- HfTiO4 (space group Pnc2), Pd substituting for Ti, 1 in 4: hybrid DFT (HSE06) calculated widest band gap in the vicinity of the Fermi level 3.099 eV, calculated HOMO-LUMO energy gap ΔE_HL 3.099 eV; vs observed: HfTiO4 (orthorhombic, Pbcn): optical gap 3.42 eV (film, annealed, indirect allowed transition, XPS Hf:Ti 0.38:0.62, optical absorption)
- LaY2Lu3O9 (space group Cm): DD-PBE0+SOC calculated widest band gap in the vicinity of the Fermi level 5.888 eV, calculated HOMO-LUMO energy gap ΔE_HL 5.888 eV
- ZrNi4Ag (space group F-43m), gold-on-silver substitution (Au_Ag), 1 in 4: optB88-vdW D(E) averaged from about 0.4 eV below to about 0.4 eV above E_F 0.752 states/eV per atom
- Ga5AlAs4Sb2 (space group Pmm2), indium-on-gallium substitution (In_Ga) (site 2 of 5), 1 in 10: HISS calculated widest band gap in the vicinity of the Fermi level 1.307 eV, calculated HOMO-LUMO energy gap ΔE_HL 1.307 eV
- SrRh2Ga2(010) (space group Fddd), 7.8 Å film: PET-OMat-S (machine-learned potential) E_surf 1.15 J/m^2
- NaAlI4 (space group I-4): MS1 (remark: doubtful: it includes the strain energy of another functional's geometry) formation energy per atom -1.06 eV/atom
- Ta2O5 (space group Pmmn), Rh substituting for Ta, 25% Rh: DD-r2SCANH (remark: doubtful: the moment doesn't fit the electron count, so bands are partly filled on this k-mesh) calculated HOMO-LUMO energy gap ΔE_HL 0.000 eV, net spin magnetization integrated over the cell 1.625 Bohr magnetons, maximum local spin moment 0.701 Bohr magnetons
- MgSn2 (space group C2/m): DFT (PBEsol) D(E) averaged from about 0.2 eV below to about 0.2 eV above E_F 0.440 states/eV per atom
- Rh4Cu(110) (space group I4/m), 4.2 Å film: r2SCAN+SOC work function φ 4.67 eV
- V10Mn(001) (space group C2/m), 9.7 Å film: hybrid DFT (HSE06) work function φ 3.91 eV
- BaZn2AlGe (space group I4mm), neutral germanium vacancy defect (Vac_Ge), 25-atom cell: hybrid DFT (HSE06) D(E) averaged from about 0.4 eV below to about 0.4 eV above E_F 0.281 states/eV per atom
- elemental iron (Fe) (space group Fm-3m), (001) slab, 3.4 Å film: DFT (r2SCAN) (remark: doubtful) maximum local spin moment 2.898 Bohr magnetons
- YbPdPb (space group P-62m), gold-on-palladium substitution (Au_Pd) (next to 3 Pb and 6 Yb), 5.56% Au: hybrid DFT (HSE06) D(E) averaged from about 0.4 eV below to about 0.4 eV above E_F 0.419 states/eV per atom
- Co4NiSi5 (space group P4/m), neutral silicon-on-cobalt antisite (Si_Co), 30-atom cell, from the pure elements: PET-OMat-S (machine-learned potential) ΔE_f 2.95 eV
- YIr2P2(100) (space group P4/nmm), 4.1 Å film: TASK D(E) averaged from about 0.2 eV below to about 0.2 eV above E_F 0.691 states/eV per atom
- Al6AsN5 (space group P31m): SG4 median optical transition energy 6.599 eV, ΔE_mix vs. P63mc AlN and P63mc AlAs 148.2 meV/atom
- Sc2InN3 (space group C2/c): DFT (r2SCAN) calculated direct band gap 1.911 eV
- Ta3Mo13 (space group Amm2): vdW-DF2 D(E) averaged from about 0.4 eV below to about 0.4 eV above E_F 0.558 states/eV per atom
- Mg14CrGa (space group P-6m2), neutral Mg vacancy (next to 12 Mg), 32-atom cell: DFT (PBEsol) avg. 1NN radial relaxation around the defect (+ outward, − inward) -0.033 angstrom, maximum host-atom displacement 0.074 angstrom
- Ca2Pd3Sn2 (space group R3m): DFT (r2SCAN) D(E) averaged from about 0.4 eV below to about 0.4 eV above E_F 0.504 states/eV per atom
- Cu2PtNiAl4 (space group P4/mmm): DFT (r2SCAN) Debye temperature derived from elastic moduli 400.0 K
- YPt2Ga (space group P63/mmc): DFT (PBEsol) mean atomic volume 18.3 A^3/atom
- CuGa2Te4, film, in (101) orientation,, about 10 Å thick (on the ordered crystal's own axes), with Se for the outermost Te: DFT (r2SCAN) D(E) averaged from about 0.2 eV below to about 0.2 eV above E_F 0.621 states/eV per atom
- PdNb2S6 (space group C2/m), 2D sheet, 1 layer: r2SCAN+D3(BJ) cleavage energy E_cl 0.44 J/m^2